When LiMgAuS2 in Pccm is calculated with DFT (r2SCAN), the absolute value of the nuclear quadrupole coupling constant of magnesium is 5.12 MHz, the highest NQR transition frequency for Mg is 1.47 MHz, the Vzz at the S nucleus is 7.75 ×10²¹ V/m², the ηQ(S) is 0.38, the absolute value of the nuclear quadrupole coupling constant of sulfur is 13.0 MHz and the highest NQR transition frequency for S is 6.66 MHz.